Calculated properties

SrMoTeO6 in P312 / SevenNet-0 (machine-learned potential) / lowest zone-center optical phonon frequency (negative if imaginary) -69.40 cm^-1
Pb2GeF8 in C2/m / PET-MAD-S 1.6 (machine-learned potential) / lowest zone-center optical phonon frequency (negative if imaginary) 61.62 cm^-1